When Ag-for-Al substitution at the Σ5 (310)[001] symmetric tilt grain boundary in RuAl of CsCl type (substitutional at an Al site 2.6 Å from the GB plane, one solute per 0.84 nm²) is calculated with r2SCAN meta-GGA (remark: not checked against measurements), the ΔE_seg from a substitutional site in bulk RuAl (negative = attractive) is -0.09 eV.